ThCu₂Si₂ (I4/mmm) by r2SCAN -> mass density 8.35 g/cc, ΔE vs. competing phases -77 meV per atom, cohesive energy 5.21 eV/atom, density of states at the Fermi level 0.27 per eV per atom